Formula; Symmetry; System; Functional; Remark; Result
Cu6Ge (copper germanide); R-3m; (21-37) face; r2SCAN meta-GGA; -; surface energy γ 1.35 J m-2
Ti-Cu-Sn compound Ti3Cu4Sn4; I-42m; elements: metals; r2SCAN meta-GGA; -; ΔE for the lowest-energy site swap of two unlike atoms 1.95 eV
Ga5As3S3; Pna21; -; r2SCAN+rVV10; -; bulk elastic modulus 52 GPa
Ba1 Ge1 O3; P212121; -; HSE06 hybrid DFT; -; "calculated min. direct gap 5.55 eV; calculated band gap with SOC 5.48 eV"
Ba-Y-Ga compound BaY4Ga4; Pmmn; -; r2SCAN+rVV10; the magnetic order is undecided; net magnetization 0.10 μB per atom
spinel CdAl2O4; -; -; r2SCAN+rVV10; -; "shear elastic modulus 71 GPa; Young's modulus 190 GPa"
Hf1 Se16 Tc1 Ti2 Zr4; C2/m; (001) face; r2SCAN+rVV10; -; electron work function 5.62 eV
MgNiO2 (magnesium nickel oxide); P4/m; -; HSE06 hybrid DFT; -; calculated E_gap 4.85 eV
TiTaB3 (titanium tantalum boride); Cmcm; (131) face; DFT (PBEsol); -; surface energy γ 3.46 J m-2
Sr-Zn-Sn compound Sr3Zn2Sn2; Immm; -; r2SCAN meta-GGA; -; bulk elastic modulus 38 GPa
PdO2 (palladium oxide); Pnma; -; r2SCAN+rVV10; -; bulk elastic modulus 109 GPa
As1 Ga3 S3; P2221; carriers: holes; HSE06 with spin-orbit coupling where it matters, at 300 K; -; density of states effective mass of holes calculated with the HSE06 hybrid functional 0.77 mₑ
FeReO5 (iron rhenium oxide); P4/n; -; r2SCAN+U+rVV10; -; V/N 12.5 Å^3/atom
H1 Li5 O12 W3; P-1; -; r2SCAN meta-GGA; -; bulk elastic modulus 35 GPa
GaAl4P5; Cmc21; interstitial H; the study of a defect (r2SCAN+rVV10, against HSE06's band edges); -; ΔE_f of the defect at midgap under optimal growth conditions for its formation 2.07 eV
Ge1 Ni8 Si12 Zn3; P1; -; r2SCAN meta-GGA; -; bulk elastic modulus 160 GPa
Co4 N1 Nb1 Te4; I4/m; -; r2SCAN meta-GGA; -; "shear elastic modulus 30 GPa; Young's modulus 78 GPa"
Ti-Hg compound TiHg2; I4/mmm; -; r2SCAN meta-GGA; -; V/N 19.8 Å^3/atom
Co3Ru; P-6m2; -; r2SCAN meta-GGA; -; V/N 11.6 Å^3/atom
Ag9 Al1 Ru10 Sc10 Zr5; I4; -; r2SCAN meta-GGA; -; "shear elastic modulus 62 GPa; Young's modulus 161 GPa"
NiBe3; Immm; -; r2SCAN meta-GGA; -; bulk elastic modulus 162 GPa
LuCoP; Pnma; -; r2SCAN meta-GGA; -; "shear elastic modulus 91 GPa; Young's modulus 226 GPa"
Al1 Be1 In1 N4 Si1; Pc; -; r2SCAN meta-GGA; -; "density ρ 4.69 g/cm3; ΔE vs. competing phases 55 meV/atom; cohesive energy per atom 5.28 eV/atom"
ScIn2GaO6 (scandium indium gallium oxide); Pna21; -; r2SCAN meta-GGA; -; bulk elastic modulus 155 GPa
Ga2Al2Ge4TeSe3; R3m; (0001) surface; r2SCAN+rVV10; from the mean of two unlike faces; "electron affinity at the semilocal level 3.97 eV; semilocal ionization energy 4.54 eV"
Ac2 F1 La6 N1 O10; P2/m; -; HSE06 hybrid DFT; -; "calculated min. direct gap 3.57 eV; calculated band gap with SOC 3.49 eV"
BiSc3O6; Ia-3; -; r2SCAN meta-GGA; -; "density ρ 5.57 g/cm3; ΔE vs. competing phases 91 meV/atom; cohesive energy per atom 6.26 eV/atom"
LuZnGaO4 (lutetium zinc gallium oxide); P2/m; -; r2SCAN meta-GGA; -; "density ρ 7.28 g/cm3; cohesive energy per atom 5.38 eV/atom"
Hf10SnO21 (hafnium tin oxide); P-1; -; r2SCAN meta-GGA; -; ΔH_f -3.62 eV/atom
diamond cubic Si; Fd-3m; -; a search for surface states (r2SCAN); -; "calculated extension of empty surface states into the gap from the conduction band edge 0.46 eV; calculated band gap narrowing due to occupied surface states 0.01 eV; calculated combined extension of occupied and unoccupied surface states into the gap 0.47 eV"
Ga2 O7 Si2; P21/c; carriers: electrons; HSE06 with spin-orbit coupling where it matters, at 300 K; -; electron density-of-states effective mass (HSE06) 0.41 mₑ
Na2Li2MgB4; P-3m1; -; r2SCAN+rVV10; -; ΔH_f -0.08 eV/atom